- monoclinic HfO₂(001) sandwiched between TaN(001) electrodes, Hf atom (bonded to 1 H at 1.97 Å and 5 O at 1.99 to 2.26 Å; bonded to the added H; 3.2 Å into the monoclinic HfO2(001) from the electrode's outer plane) at interstitial H (1.8 Å into the monoclinic HfO2(001) from the electrode's outer plane) in a stack: r2SCAN ΔSCF (remark: atoms' shifts narrowly missed their lab check; one small model of the interface; the stack has a lower, rebuilt form; a final state screened by an electron from the metal, up to 1 eV under the poorly screened one; the oxide's binding energies are probably too high) Hf 4f core-level shift relative to the free HfF₄ molecule (solid BE from EF, molecular BE from E_vac) -8.03 eV
- (010)-oriented monoclinic HfO₂ between two (001)-oriented TiN electrodes with O added at an areal density of 7.5 nm⁻², Hf atom (bonded to 6 O at 2.06 to 2.19 Å; 2.5 Å from the defect's centre; 3.0 Å into the monoclinic HfO2(010) from the electrode's outer plane) at C on O's site (1.0 Å outside the electrode's outer plane) in a stack: LAK ΔSCF on r2SCAN geometries (remark: atoms' shifts narrowly missed their lab check; one small model of the interface; includes a wider rearrangement of the stack; atoms move off their sites; the oxide's binding energies are probably too high) Hf 4f core-level shift relative to the free HfF₄ molecule (solid BE from EF, molecular BE from E_vac) -8.72 eV